cubic Rb2ZrI6 [Fm-3m, cubic] | PBEsol (remark: doubtful) | harmonic average of the effective mass of holes over crystal directions: 0.780 m₀
monoclinic LaLuV2O8 [P2/c, monoclinic], (2+2) SL | PBEsol (remark: doubtful) | harmonic average of the effective mass of holes over crystal directions: 5.001 m₀
orthorhombic Ca2PN3 [Cmc21, orthorhombic] | LMBJ | harmonic average of the effective mass of holes over crystal directions: 1.868 m₀
ZrO2 [P42/nmc] | PBEsol+SOC (remark: doubtful) | harmonic average of the effective mass of holes over crystal directions: 1.542 m₀